Computed values

Within G₀W₀@r2SCAN, Ag3SeS2 (I-4m2) (start: r²SCAN) is found to have a lifetime of holes at 2 eV by G0W0 of 1.3 fs, an inelastic mean free path of holes at 2 eV by G0W0 of 0.6 nm and an inelastic mean free path of electrons at 5 eV by G0W0 of 2.6 nm.
Zn$_{3}$SbTe$_{2}$ (P3m1) (start: r²SCAN) was studied in G₀W₀@r2SCAN, where its lifetime of holes at 2 eV by G0W0 equals 3.0 fs, its inelastic mean free path of holes at 2 eV by G0W0 equals 1.4 nm and its inelastic mean free path of electrons at 5 eV by G0W0 equals 2.1 nm.
Within G₀W₀@r2SCAN, Cu$_{3}$GaS$_{4}$ (Pmn2$_{1}$) (start: r²SCAN) is found to have a lifetime of holes at 2 eV by G0W0 of 1.2 fs, an inelastic mean free path of holes at 2 eV by G0W0 of 0.1 nm and an inelastic mean free path of electrons at 5 eV by G0W0 of 1.2 nm.
Mg13GeO12 (R-3m) (start: r²SCAN) was studied in G₀W₀@r2SCAN, where its lifetime of holes at 2 eV by G0W0 equals 31.7 fs, its inelastic mean free path of holes at 2 eV by G0W0 equals 34.4 nm and its inelastic mean free path of electrons at 5 eV by G0W0 equals 6.0 nm.
Within G₀W₀@r2SCAN, Ag$_{3}$Zn$_{5}$Al$_{3}$ (P3m1) (start: r²SCAN) is found to have a lifetime of holes at 2 eV by G0W0 of 13.9 fs, an inelastic mean free path of holes at 2 eV by G0W0 of 13.3 nm and an inelastic mean free path of electrons at 5 eV by G0W0 of 4.3 nm.